Calculated properties

Crystal & Symmetry & Theory & E_form [eV atom⁻¹] \\
\hline
KMg2BiTe & Pnma, no. 62 & HSE06+D3 & -0.7 \\
Nb2MoSb & P42/mmc, no. 131 & r2SCAN meta-GGA & -0.2 \\